{"compound": "MoP", "space_group": "P6̄m2", "system": "tin impurity atoms dissolved, rich limits from the elemental reference phases or the onset of spontaneous vacancy formation, neglecting secondary compound phases", "method": "PBEsol on r2SCAN geometries", "remark": "the same calculation in r2SCAN missed its lab check", "equilibrium activation energy for diffusion by the P vacancy mechanism, relative to its most stable site (Mo-rich limit) [eV]": 3.77, "activation energy for P-vacancy-mediated diffusion at equilibrium under P-rich conditions, referenced to the most stable site [eV]": 5.30}